{"compound": "Ga–O bond cleavage in GaF2(H2O)-OGa(OH)2(H2O) (a cluster model of Ga2O3) by HF in aqueous solution", "system": "3 extra explicit H2O, [etchant] = 1 M, incoming ligand coordinates to the metal first", "method": "r2SCAN-D4/SMD//B3LYP-D4", "remark": "this method missed its lab check; the change with temperature is unreliable; the metal has fewer neighbors than in many solids, so may react far more easily than its film; the metal may hold too few waters; ωB97M-V's barriers on metals are below measured ones; forms with a further bridge, which can be much lower, were left out", "log10 of the pseudo-first-order Eyring rate constant per bond in s⁻¹ at 80 °C and 1 mol/L etchant": 9.9}